Compound  Space group  Method  Electron band mass [m0]
Cd2BaAs2  P-3m1  r2SCAN+rVV10  0.13
RbICl2  Pa-3  r2SCAN+rVV10  4.78
NaGe3P3  Pmc2_1  r2SCAN meta-GGA  0.42
ordered Hf0.5Zr0.5SeS2  Pm  r2SCAN+rVV10  0.28
WZnO2Cl4  Cm  r2SCAN+D4  2.67
chalcopyrite CdSiAs2  I-42d  r2SCAN meta-GGA  0.09
MnBr3  P-1  r2SCAN+rVV10  3.66
Ga3AsS2  P3m1  r2SCAN meta-GGA  0.20
LiNbO3-type ZnGeO3  -  r2SCAN meta-GGA  0.26
WSi2N4  R3m  r2SCAN meta-GGA  0.51
CdKAs  P4/nmm  r2SCAN+rVV10  0.12
Ag3HgAsO4  P1  r2SCAN meta-GGA  0.35
ZnRb4SbCl3  Pmn2_1  r2SCAN meta-GGA  0.29
ZrNCl  R-3m  r2SCAN+rVV10  0.81
ordered In0.5Al0.5S  I-42d  r2SCAN meta-GGA  0.46
Mg2H2Se  P-3m1  r2SCAN meta-GGA  0.41
Ga3MgN3  P3m1  r2SCAN meta-GGA  0.19
AuAgBa3O5  C2/c  r2SCAN meta-GGA  4.55
In4GeSiS4  P3m1  r2SCAN meta-GGA  0.25
BaGaSbO  Pmn21  r2SCAN meta-GGA  0.30
Cs2SnI6  Fm-3m  r2SCAN+rVV10  0.23
KCsP3  Fmmm  r2SCAN meta-GGA  0.72
ScSCl  Pmmn  r2SCAN+rVV10  1.59
Ga8P6Se2S  C222_1  r2SCAN meta-GGA  0.23